Computed values

RPBE on rescaled r2SCAN geometries gives B at a vacancy trap site in hexagonal hafnium metal (P63/mmc) (vacancies in equilibrium, under 1 bar each of B2H6 and H2, if no compound forms) (remark: not checked against measurements; a site further from the vacancy may bind it more) a log10 of the solubility in B atoms per host atom (100 °C) of -16.4 and a log10 of the solubility in B atoms per host atom (400 °C) of -6.5.